Computed values

With TASK, we obtain for a regular Si-Si bond with added N near the SiO2/Si(001) interface (model 2) (1.9 Å into the Si from interface 1) (remark: one site in one model; the defect moves or rebonds away from this site; the same calculation in HSE06 missed its lab check) a transition level above valence band of Si (+1/0) of 0.63 eV.

With r2SCAN, we obtain for interstitial H near the interfaces of the Si(001)/SiO2/ZrO2 stack (0.4 Å into the amorphous ZrO2 from interface 2, the first interface of SiO2 with ZrO2, bonded to 1 O at charge +1, bonded to 2 Zr at charge -1) (remark: one site in one model; one charge is only metastable; includes a wider rearrangement of the stack; the H stays a proton, with its electrons on the stack's own atoms; the same calculation in HSE06 missed its lab check) a transition level above valence band of Si (+1/0) of 1.22 eV.

With r2SCAN, we obtain for substitutional N on the Si site near the Si(001) surface covered with Si3N4 (4.3 Å into the Si from interface 1) (remark: one site in one model; one charge is only metastable; the same calculation in HSE06 missed its lab check) a transition level above valence band of Si (+1/0) of 0.80 eV.

Calculations on a near-interface Si vacancy in Al2O3/Si(001) (0.2 Å into the Si from interface 1, the upper (001) face of Si against Al2O3, at a site bonded to 2 O + 2 Si) with TASK (remark: one site in one model; one charge is only metastable; includes a wider rearrangement of the stack; the carrier is trapped on other atoms nearby; its rebonding leaves an atom further out short of a bond; the same calculation in HSE06 missed its lab check) yield a transition level above valence band of Si (0/-2) of 1.65 eV.